Simulation summary

monoclinic HfO2, silicon substitutional on hafnium, net spin 0 μB at charge 0 and 1 μB at charge -1, in a metastable form at charge 0 by HISS (remark: one vibration describes it poorly; from an extrapolated curve; such values missed their lab check) -> HR factor, q = -1, starting at the q = 0 geometry 93
beta-N4Si3 [P63/m], missing silicon atom, net spin 0 μB at charge -2 and 1 μB at charge -3 by DD-r2SCAN (remark: a lower electronic state was found; one vibration describes it poorly; such values missed their lab check) -> HR factor, q = -2, starting at the q = -3 geometry 25, effective phonon energy ħΩ in charge state -2, along the -2/-3 configuration coordinate 92 meV, HR factor, q = -3, starting at the q = -2 geometry 91, effective phonon energy ħΩ in charge state -3, along the -2/-3 configuration coordinate 36 meV
α-quartz O2Si [P3221], fluorine substitutional on oxygen, net spin 1 μB at charge 0 and 0 μB at charge -1, in a metastable form at charge 0 by HISS (remark: one charge is never the lowest (negative U); it has rearranged away from the named sites; one vibration describes it poorly; such values missed their lab check) -> HR factor, q = 0, starting at the q = -1 geometry 120, effective phonon energy ħΩ in charge state 0, along the 0/-1 configuration coordinate 24 meV, HR factor, q = -1, starting at the q = 0 geometry 86, effective phonon energy ħΩ in charge state -1, along the 0/-1 configuration coordinate 35 meV, full width at half maximum of the emission band at 0 K for hole capture at charge -1 0.67 eV